According to rev-vdW-DF2, a Sb atom occupying a Mo lattice site in TiMoS₂Te₂ [P6̄m2, No. 187] (substituted fraction x = 1/4) has a substitution energy E_sub of 3.21 eV.